According to r²SCAN+rVV10, Ca$_4$Bi$_4$WO$_{13}$ (space group P4/m) has a G of 14 GPa and a Young's modulus of 38 GPa.